Computed values

| compound | system | theory | remark | initial-state contribution to the O 1s binding energy shift from the average over O atoms in the defect-free film [eV] | initial-state O 1s core-level binding energy shift relative to the same atom in the defect-free structure [eV] |
|---|---|---|---|---|---|
| a-InGaZnO (In:Ga:Zn = 10:1:1) | O atom (bonded to 4 In; 3.97 Å from the defect) at interstitial H (charge -1; as H on metal; nearest metals In at 1.8 Å, Zn at 2.2 Å, In at 2.8 Å, In at 3.2 Å and In at 3.2 Å) | DFT (r2SCAN) | not checked against measurements; a learned potential made the glass; usually not the lowest form at this charge; includes a lasting rearrangement of the glass; without the cell's charged background, about 0.2 eV higher per unit of positive charge; with the core hole its sign may differ | -0.22 | -0.09 |